DFT results

According to B3LYP-D4/C-PCM, water-solvated B(NH2)2-NHB(NH2)2 (before any attack on the bond shown by the dash) has a B-N distance (bond to the leaving group) of 1.448 Å.